crystal; case; method; remark; result
a-InGaZnO (In:Ga:Zn = 1:4:1); "O atom (bonded to 3 Ga; 3.71 Å from the defect) at an O vacancy holding one H (charge -1; as H on metal; the missing O was bonded to 1 In, 2 Ga and 1 Zn; nearest metals Zn at 2.1 Å, In at 2.2 Å, Ga at 2.2 Å, Ga at 2.8 Å and Zn at 3.1 Å)"; r²SCAN; "such values missed their lab check; a learned potential made the glass; it may ionize in a larger cell; metals trap two of the electrons, and in HSE06 such forms are almost never as stable as charge +1"; "electric quadrupole coupling constant C_Q of the O-17 nucleus 2.47 MHz; asymmetry parameter η of the electric field gradient tensor 0.58"
In-Ga-O in the amorphous phase (In:Ga at. ratio 1:5); "O atom (bonded to 1 In and 2 Ga; 3.29 Å from the defect) at an O vacancy holding one H (charge +1; as H on metal; the missing O was bonded to 1 In and 2 Ga; nearest metals Ga at 1.7 Å, Ga at 1.8 Å, In at 2.6 Å, Ga at 3.3 Å and In at 3.7 Å)"; HSE06 on r2SCAN geometries; "such values missed their lab check; a learned potential made the glass"; electric quadrupole coupling constant C_Q of the O-17 nucleus 6.41 MHz
amorphous In-Zn oxide (In:Zn = 2:1); O atom (bonded to 3 In at 2.07 to 2.20 Å), defect-free, quenched sample 5; r²SCAN; "such values missed their lab check; a learned potential made the glass; the sign means little, as η is near 1"; "electric quadrupole coupling constant C_Q of the O-17 nucleus -3.25 MHz; asymmetry parameter η of the electric field gradient tensor 0.97"
a-InGaZnO (In:Ga:Zn = 2:1:3); O atom (bonded to 2 In, 1 Ga and 1 Zn at 1.82 to 2.63 Å), defect-free, melt-quenched sample 3; HSE06 on r2SCAN geometries; "such values missed their lab check; a learned potential made the glass; the sign means little, as η is near 1"; electric quadrupole coupling constant C_Q of the O-17 nucleus -3.38 MHz
In-Zn-O in the amorphous phase (In:Zn at. ratio 5:1); "O atom (bonded to 3 In; 3.39 Å from the defect) at an O vacancy (charge +2; the missing O was bonded to 1 In and 2 Zn; nearest metals Zn at 2.0 Å, Zn at 2.1 Å, In at 2.3 Å, Zn at 3.2 Å and In at 3.6 Å)"; HSE06 on r2SCAN geometries; "such values missed their lab check; a learned potential made the glass"; electric quadrupole coupling constant C_Q of the O-17 nucleus 4.97 MHz
amorphous In-Ga oxide (In:Ga = 3:1); "O atom (bonded to 2 In; to 3 In without the defect; 1.59 Å from the defect) at interstitial H (charge -1; as a hydroxyl; nearest metals In at 2.6 Å, In at 2.6 Å, In at 2.9 Å, In at 3.2 Å and In at 3.5 Å)"; LAK on r2SCAN geometries; "such values missed their lab check; a learned potential made the glass; metals trap two of the electrons, and in HSE06 such forms are almost never as stable as charge +1; the sign means little, as η is near 1"; electric quadrupole coupling constant C_Q of the O-17 nucleus 3.01 MHz
a-InGaZnO (In:Ga:Zn = 4:2:3); "O atom (bonded to 1 In, 1 Ga and 1 Zn; 2.96 Å from the defect) at an O vacancy (charge +2; the missing O was bonded to 2 In, 1 Ga and 1 Zn; nearest metals In at 2.1 Å, Zn at 2.3 Å, Ga at 2.5 Å, In at 2.7 Å and In at 3.4 Å)"; HSE06 on r2SCAN geometries; "such values missed their lab check; a learned potential made the glass"; electric quadrupole coupling constant C_Q of the O-17 nucleus -5.65 MHz
amorphous In-Ga-Zn oxide (In:Ga:Zn = 3:2:1); "O atom (of a hydroxyl; neighbours Ga at 1.86 Å (which has 4 O), In at 2.19 Å (6 O); H at 0.995 Å; 1.0 Å from the defect) at interstitial H (charge +1; as a hydroxyl; nearest metals Ga at 2.5 Å, In at 2.7 Å, Zn at 2.8 Å, Ga at 3.1 Å and In at 3.1 Å)"; r²SCAN; "such values missed their lab check; a learned potential made the glass; includes a lasting rearrangement of the glass; the sign means little, as η is near 1"; "electric quadrupole coupling constant C_Q of the O-17 nucleus 5.85 MHz; asymmetry parameter η of the electric field gradient tensor 0.83"